DFT results

| crystal | case | functional | remark | result |
|---|---|---|---|---|
| amorphous Si3N4 with 4.3 NH2 and 4.3 NH per nm² | reaction Ru(tmm)(CO)3 → Ru(tmm)(CO)2* + CO (Ru(tmm)(CO)3 = tricarbonyl(trimethylenemethane)ruthenium), 1.16 nm² cell | r2SCAN+rVV10 | its edge-sharing tetrahedra may be unusually reactive; one patch of a glass that a learned potential made; the slab has a lower form | r(Ru–N) for the bond formed, product structure 2.26 Å |
| AlN(0001) with every outermost Al atom capped, 75% by NH2 and 25% by NH3 | reaction N-H* + RuCp2 → N-Ru(C5H5)* + CpH (RuCp2 = bis(cyclopentadienyl)ruthenium), supercell area of 1.00 nm² | r2SCAN+rVV10 | the polar slab has an unscreened field | r(Ru–N) for the bond formed, product structure 2.21 Å |
| hydroxylated α-cristobalite SiO2(101) with 4.9 single silanols per nm² | reaction O-Ru(C5H5)* + N2H4 → O-Ru(NHNH2)* + CpH (co-reactant's ligand exchange; following O-H* + RuCp2 → O-Ru(C5H5)* + CpH; the grafted Ru is bonded to one O and one OH of the surface), surface supercell of 1.63 nm² | r2SCAN+rVV10 | - | d_Ru-N (new bond, final state) 1.87 Å |